First-principles data

| formula | case | theory | remark | Ga 1s binding energy shift without final-state effects, relative to the Ga average in the defect-free film [eV] | initial-state Ga 1s core-level shift (CLS) from the same atom's binding energy in the pristine structure [eV] |
|---|---|---|---|---|---|
| reduced-density amorphous InGaZnO4 (ρ = 4.75 g cm⁻³) | Ga atom (neighbours O at 1.81, 1.83 and 1.94 Å; H at 1.58 Å; nearest metal Zn at 3.06 Å; 1.58 Å from the defect) at an O vacancy holding one H (charge -1; as H on metal; the missing O was bonded to 1 In, 1 Ga and 1 Zn; nearest metals Zn at 1.6 Å, Ga at 2.0 Å, In at 2.5 Å, Ga at 3.2 Å and Zn at 3.7 Å) | r2SCAN | not checked against measurements; a learned potential made the glass; metals trap two of the electrons, and in HSE06 such forms are almost never as stable as charge +1; without the cell's charged background, about 0.2 eV higher per unit of positive charge; with the core hole its sign may differ | 0.24 | -0.02 |